Computed values

We ran B2GP-PLYP-D3(BJ)//ωB97X-D3(BJ) on the gas-phase dissociative electron attachment e⁻ + GaMe(OH)2 → Ga(OH)2⁻ + CH3 (remark: not checked against measurements) and found that its thermochemical threshold energy at 0 K is 1.18 eV.
When an ordered monolayer of the carboxylic acid C12H24O2 (R-COOH → RCOO* + H*, R = undecyl, H* on a surface anion) on clean monoclinic WO3(001) (grafting density 1.84 molecules/nm², 1 per simulation cell) is calculated with r²SCAN+rVV10 on rev-vdW-DF2 geometries (remark: this kind of calculation missed its lab check; such changes were mostly too negative; protons moved, so the layer isn't quite the equation's product), the change in work function on coating (the step in the vacuum level, with no band bending) is -1.31 eV.
When gaseous InMe2(hmds) (hmds: bis(trimethylsilyl)amido) is calculated with PBE0-D3(BJ), the dipole moment is 1.43 D, the HOMO energy is -6.38 eV, the calculated HOMO-LUMO gap is 5.68 eV, the zero-point energy is 784.7 kJ/mol, the standard entropy at 298 K is 654 J/(mol K) and the harmonic wavenumber of the strongest infrared band is 1020 cm-1.
We ran r²SCAN+rVV10 on the reaction RuCpEt(CO)2 → Ru(C5H5)(CO)2* + Et* (opening one of the surface's Si-Si bonds; RuCpEt(CO)2 = dicarbonyl(cyclopentadienyl)(ethyl)ruthenium) on Si(100) (2×1) reconstructed surface with every dimer atom capped by one H (1.18 nm² periodic slab model) (remark: this method missed its lab check on barriers) and found that its activation barrier (from the adsorbed state) is 2.15 eV and its transition-state energy (relative to the separated reactants) is 1.64 eV.
When the Cu (fcc)/Al3Ir (P63/mmc) interface in the (111)/(11-20) orientation (layers bottom-up, 21:2 surface cells, max. strain 2.6%, close-packed directions parallel) is calculated with PBEsol + Landauer transport (remark: the same calculation in r2SCAN missed its lab check on sharp joins of pure metals; an idealized interface), the specific resistance is 3.49 fΩ m², the mean electron reflection probability (incident from the lower Cu) is 84.1 %, the mean electron reflection probability (incident from the upper Al3Ir) is 39.0 % and the Landauer conductance per area is 0.1767 ×10¹⁵ S/m².
When the reaction [C4H9O3P]H* + RuO4 → [C4H9O3P]ORuO2(OH)* at a full inhibitor layer of butylphosphonic acid (bound by BuPO3H2 → PC4H10O3* + ½ H2; 5.6 per nm²) on TiN(100) (clean surface) (1.78 nm² periodic slab model) is calculated with rev-vdW-DF2//r²SCAN+rVV10 (remark: not checked against measurements; an unconfirmed saddle; its electronic state is in doubt), the transition-state energy (relative to the separated reactants) is 0.74 eV.
When an O atom (bonded to 2 Ga and 1 Zn; 2.89 Å from the defect) at an O vacancy holding one H (charge +1; as H on metal; the missing O was bonded to 1 In, 2 Ga and 1 Zn; nearest metals Ga at 1.9 Å, Ga at 2.2 Å, In at 2.3 Å, Zn at 2.5 Å and Ga at 3.0 Å) in low-density amorphous InGaZnO4 (4.75 g/cm³) is calculated with HSE06 on r²SCAN geometries (remark: such values missed their lab check; a learned potential made the glass), the quadrupole coupling C_Q of ¹⁷O is 5.20 MHz.
We ran HSE06 on N occupying the oxygen site in amorphous 4:1:1 In-Ga-Zn oxide (O site, originally CN = 4 with r(O–In) = 2.14, 2.18, 2.24, 2.40 Å) (remark: a learned potential made the glass; not checked against measurements, and a related check on crystals missed; a single hole may be bound too weakly; one site in one model) and found that its effective correlation energy U is 0.01 eV.
We ran a collision-limit estimate on PBE0-D3(BJ) on the gas-phase reaction RuCp(SiH3)(CO)2 → Ru(SiH3)(CO)2 + Cp (remark: not checked against measurements) and found that its log10 of an upper bound on the high-pressure rate constant in s⁻¹ (200 °C) is -28.0, its log10 of an upper bound on the high-pressure rate constant in s⁻¹ (300 °C) is -19.4 and its log10 of an upper bound on the high-pressure rate constant in s⁻¹ (400 °C) is -13.4.
When the gas-phase reaction NbI3 → NbI2 + I is calculated with optB88-vdW//PBE0-D3(BJ) (remark: not checked against measurements), the reaction enthalpy at 298 K is 299.7 kJ/mol.
We ran HSE06 on the Cr_Si defect in beta-Si3N4 (charge +1, spin 1/2, about Cs symmetry, nucleus: N with 2 Si at 1.76 to 1.77 Å and 1 Cr at 1.77 Å, 1.77 Å from the atom with the most spin, mean of 3 alike) and found that its net p spin on the atom (in its PAW sphere) is -0.061 electrons.
When the gas-phase dissociative electron attachment e⁻ + Si(NMe2) → Si⁻ + NMe2 is calculated with CCSD(T)//ωB97X-D3(BJ) (remark: not checked against measurements), the thermochemical threshold energy at 0 K is 2.54 eV.
When Cu2ScAl (space group Fm-3m) (averaged over orientations, single crystal with fully diffuse surfaces) is calculated with r²SCAN + a Boltzmann size-effect model (remark: not checked against measurements; its bulk resistivity comes from a calculation that missed its lab check), the thin-film resistivity at 295 K (5 nm thick) is 26.3 μΩ cm, the thin-film resistivity at 295 K (10 nm thick) is 19.8 μΩ cm, the thin-film resistivity at 295 K (20 nm thick) is 16.4 μΩ cm and the thin-film resistivity at 295 K (50 nm thick) is 14.4 μΩ cm.
When O diffusion from a deeper to a shallower site at Al/Ni-terminated NiAl(110) (oxygen overlayer of 10.0 atoms/nm² (7 per cell), most loosely bound atom migrating from its most stable interstitial site in the top 2.15 Å to its most stable adsorption site, others left adsorbed) is calculated with BEEF-vdW on rescaled rev-vdW-DF2 geometries (remark: not checked against measurements; the saddle leads to a state with another adatom moved), the overall barrier (without zero-point energy) is 0.74 eV.
We ran binary-encounter-Bethe (BEB) theory on Hartree-Fock orbitals with an ωB97M-V threshold on gaseous BMe2(NH3) (name: amminedimethylboron) (remark: not checked against measurements) and found that its electron-impact ionization rate coefficient (Maxwellian electrons, kT = 2 eV) is 2.1e-15 m³/s, its electron-impact ionization rate coefficient (Maxwellian electrons, kT = 3 eV) is 7.5e-15 m³/s, its electron-impact ionization rate coefficient (Maxwellian electrons, kT = 5 eV) is 2.8e-14 m³/s and its electron-impact ionization rate coefficient (Maxwellian electrons, kT = 10 eV) is 1e-13 m³/s.
We ran LAK on an O vacancy in a stack of amorphous Al2O3 between TiN(001) electrodes with 5.2 more O per nm² (3.8 Å from the electrode's outer plane at interface 2, in the amorphous Al2O3, at a site bonded to 3 Al, 8.6×10¹³ per cm²) (remark: one site in one model) and found that its number of Bader electrons that the electrode gains from the defect is 0.87.
We ran PBEsol on r²SCAN geometries on Mg migration by the vacancy mechanism in TiAl3 (space group I4/mmm) (on Al's site, paired with a vacancy of Al) (remark: the same calculation in r2SCAN missed its lab check; an upper bound) and found that its activation energy of diffusion at a fixed vacancy concentration is 0.76 eV.
When the band of the Si-O stretch of OH bonded to Si (mixed with the motion of the slab's own bonds; the higher in wavenumber of 2 such; one mode per cell) at the reacting site after the step O-H* + Hf(MeCp)2Me(OMe) → O-Hf(MeCp)2(OMe)* + CH4 on hydroxylated (101) face of α-cristobalite SiO2 with 4.9 OH nm⁻² present as single silanols (slab model with a cell area of 1.6 nm²) is calculated with rev-vdW-DF2 (remark: the product may have lower forms), the mean length of the stretching bonds is 1.620 Å.
We ran r2SCAN on F occupying the oxygen site in amorphous 1:1:2 In-Ga-Zn oxide (at the oxygen site bound to zinc at 1.92 and 1.95 Å and to indium at 2.11 Å before defect formation) (remark: a learned potential made the glass; not checked against measurements; one site in one model; in a larger cell the conduction band may take its electrons; includes a lasting rearrangement of the glass) and found that its transition level below conduction band (+1/-1) is -0.56 eV.
We ran B3LYP-D4/C-PCM on the third intermediate in the aqueous cleavage of the Ge-Ge bond of GeHF2-GeH3 (a cluster model of germanium) by F⁻ (3 further explicit waters, etchant at 1 mol/L, associative path; at this point: with the bond broken and a new group on the center) and found that its Ge-Ge distance (bond to the leaving group) is 4.439 Å, its Ge-O distance (new bond) is 2.008 Å and its angle between the new bond and the bond to the leaving group is 43 degrees.
We ran r2SCAN on an O atom (bonded to 4 In at 2.12 to 2.27 Å) in indium gallium oxide (amorphous, 3 In per 1 Ga) (no defects, quench #4) (remark: such values missed their lab check; a learned potential made the glass) and found that its quadrupole coupling C_Q of ¹⁷O is 2.21 MHz and its field-gradient asymmetry η is 0.54.
We ran TASK on r²SCAN+rVV10 geometries on wurtzite Al0.75Sc0.25N(0001) sandwiched between short-circuited Hf(0001) electrodes (8 cation monolayers, zigzag-chain minority-cation order, hcp Hf epitaxially strained to the film, single-domain state) (remark: the same calculation in r2SCAN+rVV10 missed its lab check; an interface reacted; includes any change in the interface's bonding) and found that its change in the electron barrier on polarization switching (pointing away from the electrode minus toward it) is -0.87 eV.
We ran PBEsol ΔSCF on r²SCAN+rVV10 geometries on a C atom (bonded to H and 2 C, and to Co of the surface) of intact adsorbed hexafluoroacetylacetone (enol) on bare CoSi2(111), ending in a Si-Co-Si trilayer (coverage 0.91 per nm²) (remark: not checked against measurements) and found that its core-level C 1s binding-energy shift (relative to C bonded to H and 2 C in gaseous Hhfac, after adding the adsorbate-free surface's work function) is -2.17 eV.
When wurtzite AlN with Yb on 25% of the cation sites (stress-free, one quasi-random Al36Yb12N48 cell, single domain) is calculated with HSE06 (remark: not checked against measurements), the piezoelectric constant e33 is 2.02 C/m², the piezoelectric constant e31 is -0.74 C/m², the piezoelectric constant e15 is -0.33 C/m² and the piezoelectric constant e31,f of a clamped film is -1.69 C/m².